First-principles data

a (111) superlattice of perovskite SrZrO3 and BaZrO3, 3 and 1 cation planes in turn, stress-free | DFT (PBEsol) (remark: not checked against measurements) | energy measured from the phase-separated perovskites 0.75 SrZrO3 + 0.25 BaZrO3: 36.8 meV per formula unit